Calculated properties

According to DFT-r2SCAN, an O atom (bonded to 1 Ga and 2 Zn; 2.43 Å from the defect) at interstitial H (charge +1; as a hydroxyl; nearest metals Zn at 2.4 Å, In at 2.7 Å, Zn at 2.9 Å, Ga at 3.0 Å and Zn at 3.0 Å) in amorphous InGaZnO₄ generated with a cooling rate of 3 K/ps (remark: such values missed their lab check; a learned potential made the glass; includes a lasting rearrangement of the glass) has a ¹⁷O quadrupole coupling C_Q (eQV_zz/h) of -4.96 MHz and an EFG asymmetry parameter η of 0.89.